First-principles data

When In substituting for Sn in SnGeSi10 in P3m1 (1 in 4) is calculated with MACE-MPA-0 (machine-learned potential), the substitution energy is 0.4 eV.

When Mo substituting for Pd (site 1 of 2) in D022 TaPd3 in I4/mmm (1 in 27) is calculated with HSE06, the substitution energy is 2.1 eV.